Simulation summary

* LiV2ReO9 (space group P-3m1, trigonal): r2SCAN, of the electrons alone, at long wavelengths refractive index 1.822, birefringence 0.234
* NaOH·H2O (space group Cc): r2SCAN, of the electrons alone, at long wavelengths refractive index 1.465, birefringence 0.061
* PbTeF6 (space group Fdd2, orthorhombic): r2SCAN, of the electrons alone, at long wavelengths refractive index 1.690, birefringence 0.027
* Rb2Si3O7 (space group R-3m): r2SCAN, of the electrons alone, at long wavelengths refractive index 1.692, birefringence 0.028
* NaScTe2 (space group I41/amd, tetragonal): r2SCAN, of the electrons alone, at long wavelengths refractive index 3.020, birefringence 0.092
* WO3 (space group P212121, orthorhombic): r2SCAN, of the electrons alone, at long wavelengths refractive index 2.101, birefringence 0.002 [experimental value: WO3 (P21/c): refractive index = 2.5 (single crystal, 298 K, mean of principal indices, modified Chaulnes method), size of the birefringence = 0.42 (single crystal, 298 K, maximum birefringence, modified Chaulnes method)]
* RbVMoO6 (space group P1, triclinic): r2SCAN, of the electrons alone, at long wavelengths refractive index 2.175, birefringence 0.198
* NaLi2Sb (space group F-43m): r2SCAN, of the electrons alone, at long wavelengths refractive index 2.939, birefringence 0.000